DFT results

r²SCAN+D3(BJ) predicts that I_Cl (site 2 of 3) in triclinic TiN3Cl3 in P-1, No. 2 (substitution level 1/12) (remark: doubtful) has a lattice constant b of 6.683 Å and a lattice constant c of 7.716 Å.
GGA-PBEsol gives triclinic Tl4SSe in P-1, No. 2 (remark: doubtful) a lattice constant b of 7.053 Å and a lattice constant c of 7.072 Å.
r²SCAN gives Se_O (site 2 of 3) in monoclinic Bi2Ge2O7 in C2/m, No. 12 (substitution level 1/21) (remark: doubtful) a lattice constant b of 9.111 Å.
r²SCAN predicts that CoNi3Al4 in Pmmm has a lattice constant b of 4.056 Å and a lattice constant c of 8.128 Å.
GGA-PBEsol gives Ag3ScBi2 in C2/m (remark: doubtful) a lattice constant b of 4.644 Å.
r²SCAN gives orthorhombic Bi3Te4 in Cmmm, No. 65 a lattice constant b of 12.52 Å, a density of 7.381 g/cm³, a mean distance to the nearest neighbour of 3.148 Å and a mean distance from Bi to its 6 nearest neighbours of 3.173 Å.
r²SCAN predicts that As_Pb (site 1 of 2) in orthorhombic red lead (Pb3O4) in Pbam, No. 55 (substitution level 1/12) has a lattice constant b of 9.801 Å, a lattice constant c of 3.419 Å, a mean distance from the doped site to its 6 nearest neighbours of 1.881 Å and a change in volume per atom of -2.988 %.
r²SCAN gives monoclinic Ga3PAs2 in C2/m, No. 12 a lattice constant b of 11.25 Å, a lattice constant c of 3.690 Å, a density of 5.932 g/cm³, a mean distance to the nearest neighbour of 2.589 Å and a mean distance from Ga to its 6 nearest neighbours of 2.632 Å.